Computed values

CaZnSb2 (space group Pnma) by r2SCAN+rVV10 -> average volume of calcium atoms by Bader partitioning 14.9 Å^3, average volume of zinc atoms by Bader partitioning 16.7 Å^3, average volume of antimony atoms by Bader partitioning 35.0 Å^3
RhPt8Ga6 (space group R-3) by r²SCAN -> average volume of rhodium atoms by Bader partitioning 17.0 Å^3, average volume of platinum atoms by Bader partitioning 19.8 Å^3, average volume of gallium atoms by Bader partitioning 10.2 Å^3
palmierite-type Ba3Nb2O8 by r²SCAN -> shear modulus 27.5 GPa, Young's modulus E 73.4 GPa, Poisson's ratio ν 0.33, density ρ 5.32 g/cc, bulk modulus B 69.8 GPa, AU 0.63
rutile CrO2 (space group P42/mnm) by r2SCAN+U -> absorption cross section per unit volume of a small sphere in water from 400 to 700 nm 9.9 μm²/μm³, absorption cross section per unit volume of a small sphere in water from 700 to 1350 nm 16 μm²/μm³
YIrSi (space group Pnma) by r²SCAN -> E_form -1.1 eV per atom
ZnBeCr4S8 (space group F-43m) by r2SCAN shifted to the HSE06 gap -> α at 589 nm (direct transitions only) 0.00 per μm, limiting efficiency of a 0.5-micrometre-thick solar cell based on the direct absorption spectrum 11.5 %
CuGa4 (space group Cmmm) by r²SCAN -> spectral reflectance R(λ) at 450 nm 81 %, spectral reflectance R(λ) at 550 nm 79 %, spectral reflectance R(λ) at 633 nm 78 %, spectral reflectance R(λ) at 650 nm 77 %
ScTa5C6 (space group C2/m) by r²SCAN -> 46 component of the elastic stiffness tensor in Voigt notation 37.5 GPa
Sc2Mn5B4 (space group Fmmm) by r²SCAN -> bulk modulus B 164 GPa
La4As3Te (space group Pmmm) by r2SCAN+rVV10 -> La 5d partial density of states at the Fermi level per eV per La atom 0.42, La 4f partial density of states at the Fermi level per eV per La atom 0.057, As 4s partial density of states at the Fermi level per eV per As atom 0.001, As 4p partial density of states at the Fermi level per eV per As atom 0.063, Te 5s partial density of states at the Fermi level per eV per Te atom 0.001, Te 5p partial density of states at the Fermi level per eV per Te atom 0.050
ScNpZrO6 (space group P4_2nm) by HSE -> theoretical direct band gap 3.23 eV
BiSb2 (space group Cm) by r2SCAN+rVV10 -> ε1 at 633 nm -8.9, imaginary part of the dielectric constant at a wavelength of 633 nm 50